Simulation summary

ordered CdSe0.5Te0.5 (space group P-6m2), at p = 3 GPa
functional: PBE
calculated band gap: 0.00 eV